According to r2SCAN with independent particles and HSE06's gap, where absorption reaches 1 per μm, MgP2 (Pna21) (gap: HSE06, wavelength: 589, thickness: 500) (remark: by direct transitions alone, 0.28 eV above the indirect gap) has a photon energy at α = 1 × 10⁴ cm⁻¹ of 2.32 eV.
According to AMSET without the carriers' screening of phonons (r2SCAN's bands fitted to HSE06's, with spin-orbit coupling), rocksalt BaTe (#225) has a fraction of hole scattering due to polar phonons in the pure crystal at 600 K of 98 %, a ratio of the maximum p-type power factor along the best axis to the worst-axis power factor at the same carrier concentration (AMSET, 600 K) of 1.0, a doping-optimised p-type AMSET power factor along the most favourable axis at 600 K of 5.0 μW/(cm K²), an electrical conductivity σ computed with AMSET for 10¹⁹ cm⁻³ hole doping at 600 K of 12 S/cm and an AMSET carrier mobility at a p-type doping level of 10¹⁹ cm⁻³ and T = 600 K of 7 cm² V⁻¹ s⁻¹.